Computed values

(NO)(AsF6) (R3) | the Bethe-Salpeter equation for an X-ray absorption spectrum (on r2SCAN's bands) | Bethe–Salpeter O 1s photoabsorption cross section at the lowest-energy peak: 10.23 Mb
Ca4(O2)F6 (C2/m) | the Bethe-Salpeter equation for an X-ray absorption spectrum (on r2SCAN's bands) | Bethe–Salpeter O 1s photoabsorption cross section at the lowest-energy peak: 5.44 Mb
ScRuNOF6 (Cm) | the Bethe-Salpeter equation for an X-ray absorption spectrum (on r2SCAN's bands) (remark: at one of O's 2 sites) | Bethe–Salpeter O 1s photoabsorption cross section at the lowest-energy peak: 6.76 Mb
Bi4(O2)F10 (P-1) | the Bethe-Salpeter equation for an X-ray absorption spectrum (on r2SCAN's bands) | Bethe–Salpeter O 1s photoabsorption cross section at the lowest-energy peak: 5.49 Mb
BaBi2OF10 (P-1) | the Bethe-Salpeter equation for an X-ray absorption spectrum (on r2SCAN's bands) | Bethe–Salpeter O 1s photoabsorption cross section at the lowest-energy peak: 3.02 Mb
Ga2OSe2 (Cmc21) | the Bethe-Salpeter equation for an X-ray absorption spectrum (on r2SCAN's bands) | Bethe–Salpeter O 1s photoabsorption cross section at the lowest-energy peak: 2.10 Mb
(NO)(BF4) (Pnma) | the Bethe-Salpeter equation for an X-ray absorption spectrum (on r2SCAN's bands) | Bethe–Salpeter O 1s photoabsorption cross section at the lowest-energy peak: 10.04 Mb
CsW2(NO2)F14 (P-1) | the Bethe-Salpeter equation for an X-ray absorption spectrum (on r2SCAN's bands) | Bethe–Salpeter O 1s photoabsorption cross section at the lowest-energy peak: 7.73 Mb
(OF2)(PF5) (Pm) | the Bethe-Salpeter equation for an X-ray absorption spectrum (on r2SCAN's bands) | Bethe–Salpeter O 1s photoabsorption cross section at the lowest-energy peak: 10.12 Mb
KBOF3 (P-1) | the Bethe-Salpeter equation for an X-ray absorption spectrum (on r2SCAN's bands) | Bethe–Salpeter O 1s photoabsorption cross section at the lowest-energy peak: 5.82 Mb
SbNOF6 (R3) | the Bethe-Salpeter equation for an X-ray absorption spectrum (on r2SCAN's bands) | Bethe–Salpeter O 1s photoabsorption cross section at the lowest-energy peak: 10.55 Mb
OF2 (Aea2) | the Bethe-Salpeter equation for an X-ray absorption spectrum (on r2SCAN's bands) | Bethe–Salpeter O 1s photoabsorption cross section at the lowest-energy peak: 10.46 Mb
(NO2)B2F7 (C2) | the Bethe-Salpeter equation for an X-ray absorption spectrum (on r2SCAN's bands) | Bethe–Salpeter O 1s photoabsorption cross section at the lowest-energy peak: 7.88 Mb
Cu(CO2)(BF4) (C2) | the Bethe-Salpeter equation for an X-ray absorption spectrum (on r2SCAN's bands) | Bethe–Salpeter O 1s photoabsorption cross section at the lowest-energy peak: 5.90 Mb
WO3 (P4/nmm), element: O, site: O1 | the Bethe-Salpeter equation for an X-ray absorption spectrum (on r2SCAN's bands) (remark: at one of O's 2 sites) | Bethe–Salpeter O 1s photoabsorption cross section at the lowest-energy peak: 2.76 Mb
Si2P2O (P-3m1) | the Bethe-Salpeter equation for an X-ray absorption spectrum (on r2SCAN's bands) | Bethe–Salpeter O 1s photoabsorption cross section at the lowest-energy peak: 1.89 Mb
Ca2(O2)F2 (C2/m) | the Bethe-Salpeter equation for an X-ray absorption spectrum (on r2SCAN's bands) | Bethe–Salpeter O 1s photoabsorption cross section at the lowest-energy peak: 5.10 Mb
Ca2(O2)Cl2 (C2/m) | the Bethe-Salpeter equation for an X-ray absorption spectrum (on r2SCAN's bands) | Bethe–Salpeter O 1s photoabsorption cross section at the lowest-energy peak: 5.25 Mb
SrBi2O6 (P-31m) | the Bethe-Salpeter equation for an X-ray absorption spectrum (on r2SCAN's bands) | Bethe–Salpeter O 1s photoabsorption cross section at the lowest-energy peak: 2.59 Mb
Ag2NOF7 (C2) | the Bethe-Salpeter equation for an X-ray absorption spectrum (on r2SCAN's bands) | Bethe–Salpeter O 1s photoabsorption cross section at the lowest-energy peak: 9.04 Mb
K8Hf4(O2)F22 (P-1), element: O | the Bethe-Salpeter equation for an X-ray absorption spectrum (on r2SCAN's bands) | Bethe–Salpeter O 1s photoabsorption cross section at the lowest-energy peak: 6.01 Mb
LiBe5NOF12 (P1) | the Bethe-Salpeter equation for an X-ray absorption spectrum (on r2SCAN's bands) | Bethe–Salpeter O 1s photoabsorption cross section at the lowest-energy peak: 8.55 Mb
(NO)(PF6) (P-1) | the Bethe-Salpeter equation for an X-ray absorption spectrum (on r2SCAN's bands) | Bethe–Salpeter O 1s photoabsorption cross section at the lowest-energy peak: 10.13 Mb